Simulation summary

α-Al2O3 in R-3c, C on O's site next to Ga on Al's site, charge +1, spin 1/2, about C1 symmetry, nucleus: O with 3 Al at 1.81 to 1.98 Å and 1 Ga at 2.08 Å, 2.56 Å from the atom with the most spin; HSE06 hybrid DFT (remark: this charge is never the stable one); p contribution to the site's PAW-sphere spin magnetisation: 0.049 electrons
wurtzite AlN in P63mc, B on Al's site next to Ca on Al's site, charge 0, spin 1/2, about Cs symmetry, nucleus: N with 4 Al at 1.87 to 1.89 Å, 2.9 Å from the atom with the most spin, mean of 2 alike; HSE06 hybrid DFT; p contribution to the site's PAW-sphere spin magnetisation: 0.032 electrons
monoclinic HfO2 in P21/c, No. 14, tin replacing hafnium neighboring tantalum replacing hafnium, charge 0, spin 1/2, about C1 symmetry, nucleus: O with 2 Hf at 2.02 to 2.10 Å and 1 Sn at 2.08 Å, 2.08 Å from the atom with the most spin; HSE06 hybrid DFT (remark: this charge is never the stable one); p contribution to the site's PAW-sphere spin magnetisation: 0.046 electrons
α-quartz GeO2, aluminum replacing germanium neighboring silicon replacing germanium, charge 0, spin 1/2, about C1 symmetry, nucleus: O with 1 Si at 1.60 Å and 1 Al at 1.70 Å, 2.72 Å from the atom with the most spin; HSE06 hybrid DFT (remark: HSE06, which gave the structure, may spread the hole too far); p contribution to the site's PAW-sphere spin magnetisation: 0.034 electrons
bixbyite In2O3 in Ia-3, No. 206, germanium replacing indium neighboring zinc replacing indium, charge +1, spin 1/2, on the In site with 6 O at a mean 2.18 Å and the In site with 6 O at a mean 2.19 Å, about C1 symmetry, nucleus: O with 1 Zn at 2.04 Å and 3 In at 2.24 to 2.27 Å, 2.61 Å from the atom with the most spin; HSE06 hybrid DFT (remark: a lower, rearranged state exists); p contribution to the site's PAW-sphere spin magnetisation: 0.183 electrons
c-BN, silicon replacing boron neighboring a boron vacancy defect, charge +1, spin 3/2, about Cs symmetry, nucleus: N with 2 B at 1.52 Å and 1 Si at 1.65 Å, 2.6 Å from the atom with the most spin; HSE06 hybrid DFT; p contribution to the site's PAW-sphere spin magnetisation: 0.222 electrons
cubic GaP, oxygen replacing phosphorus neighboring silicon replacing gallium, charge +1, spin 1/2, about Cs symmetry, nucleus: O with 1 Si at 1.64 Å and 1 Ga at 2.00 Å, part of the defect, 2.96 Å from the atom with the most spin; HSE06 hybrid DFT (remark: this charge is never the stable one); p contribution to the site's PAW-sphere spin magnetisation: 0.019 electrons
C-type Y2O3, iron replacing yttrium, charge -1, spin 2, on the Y site with 6 O at a mean 2.28 Å, about Ci symmetry, nucleus: O with 1 Fe at 2.23 Å and 3 Y at 2.24 to 2.30 Å, 2.23 Å from the atom with the most spin, mean of 2 alike; HSE06 hybrid DFT; p contribution to the site's PAW-sphere spin magnetisation: 0.028 electrons
monoclinic Ga2O3, iron replacing gallium neighboring indium replacing gallium, charge +1, spin 2, on the Ga site with 6 O at a mean 2.00 Å and the Ga site with 6 O at a mean 2.00 Å, about C1 symmetry, nucleus: O with 1 Fe at 1.85 Å and 2 Ga at 1.88 to 2.01 Å, 1.85 Å from the atom with the most spin; HSE06 hybrid DFT (remark: the ground state is unsure); p contribution to the site's PAW-sphere spin magnetisation: 0.031 electrons
InGaZnO4 in P2/m, No. 10, gold replacing gallium, Ga and Zn ordered in rows, charge -1, spin 1/2, about Cs symmetry, nucleus: O with 2 Zn at 1.90 Å, 1 Ga at 1.94 Å and 1 Au at 2.35 Å, 2.35 Å from the atom with the most spin; HSE06 hybrid DFT; p contribution to the site's PAW-sphere spin magnetisation: 0.051 electrons
hexagonal La2O3 in P-3m1, Si on La's site next to Y on La's site, charge 0, spin 1/2, about Cs symmetry, nucleus: O with 1 Y at 2.19 Å and 3 La at 2.35 to 2.43 Å, 2.19 Å from the atom with the most spin, mean of 2 alike; HSE06 hybrid DFT (remark: this charge is never the stable one); p contribution to the site's PAW-sphere spin magnetisation: 0.019 electrons
hafnon (HfSiO4), aluminum replacing silicon neighboring titanium replacing hafnium, charge 0, spin 1/2, about Cs symmetry, nucleus: O with 1 Al at 1.83 Å, 1 Ti at 2.12 Å and 1 Hf at 2.41 Å, with the most spin; HSE06 hybrid DFT; p contribution to the site's PAW-sphere spin magnetisation: 0.693 electrons
zincite (ZnO), aluminum replacing zinc neighboring copper replacing zinc, charge +1, spin 1/2, about Cs symmetry, nucleus: O with 1 Cu at 1.93 Å and 3 Zn at 1.97 to 1.99 Å, 1.93 Å from the atom with the most spin, mean of 2 alike; HSE06 hybrid DFT; p contribution to the site's PAW-sphere spin magnetisation: 0.043 electrons
monoclinic ZrO2, scandium replacing zirconium neighboring tantalum replacing zirconium, charge +1, spin 1/2, about C1 symmetry, nucleus: O with 1 Sc at 2.06 Å and 2 Zr at 2.07 to 2.12 Å, 2.84 Å from the atom with the most spin; HSE06 hybrid DFT; p contribution to the site's PAW-sphere spin magnetisation: 0.035 electrons
beta-Si3N4 in P63/m, No. 176, magnesium replacing silicon neighboring a silicon-on-nitrogen antisite defect, charge -2, spin 1/2, on the N site with 3 Si at a mean 1.74 Å, about Cs symmetry, nucleus: N with 2 Si at 1.64 to 1.65 Å and 1 Mg at 1.89 Å, 3.68 Å from the atom with the most spin; HSE06 hybrid DFT; p contribution to the site's PAW-sphere spin magnetisation: 0.008 electrons
HfZrO4 in Pc, No. 7, tantalum replacing hafnium neighboring hydrogen at an interstitial site, polar orthorhombic phase, Hf and Zr in alternate (001) planes, charge -1, spin 1/2, about C1 symmetry, nucleus: O with 2 Zr at 2.05 to 2.16 Å, 1 Hf at 2.06 Å and 1 Ta at 2.75 Å, 2.75 Å from the atom with the most spin; HSE06 hybrid DFT; p contribution to the site's PAW-sphere spin magnetisation: 0.002 electrons
rock-salt MgO, gallium replacing magnesium neighboring titanium replacing magnesium, charge 0, spin 1/2, about C2v symmetry, nucleus: O with 5 Mg at 2.01 to 2.16 Å and 1 Ga at 2.24 Å, 3.5 Å from the atom with the most spin, mean of 2 alike; HSE06 hybrid DFT (remark: this charge is never the stable one); p contribution to the site's PAW-sphere spin magnetisation: -0.005 electrons
wurtzite GaN in P63mc, Fe on Ga's site next to Li on Ga's site, charge +1, spin 3, about Cs symmetry, nucleus: Li with 4 N at 1.97 to 2.20 Å, part of the defect, 3.09 Å from the atom with the most spin; HSE06 hybrid DFT (remark: may be spin-contaminated); p contribution to the site's PAW-sphere spin magnetisation: 0.007 electrons
low quartz (SiO2), zirconium replacing silicon neighboring lithium at an interstitial site, charge 0, spin 1/2, about C2 symmetry, nucleus: O with 2 Si at 1.61 Å, 3.39 Å from the atom with the most spin, mean of 2 alike; HSE06 hybrid DFT; p contribution to the site's PAW-sphere spin magnetisation: 0.004 electrons